| Compound | Space group | System | Method | Result |
|---|---|---|---|---|
| CdAs2 | I4122 | -2% biaxial strain in the (001) plane | DFT (LDA) | atomic volume 24 Å³ per atom |
| intermetallic MgYAgAu | I4/mmm, tetragonal | - | PET-OMAD-S (machine-learned potential) | atomic volume 20 Å³ per atom |
| ordered Sn0.5Ge0.2Si0.3 | Imm2, orthorhombic | - | DFT-PBEsol | wavenumber of the lowest-lying optical phonon at the Brillouin zone centre (negative if imaginary) 29.63 1/cm |
| intermetallic TaWRu3Co3 | P4mm, tetragonal | - | WC | calculated bandgap 0.0 eV |